Task: estimate the PBEsol result for the (100) surface of InGaWO6 (P-421m) (7.0 Å film) (remark: doubtful: the cells may differ in a second way, such as a distortion that only some of them made, so their differences needn't come from the stated change).
Answer: ionization energy 7.63 eV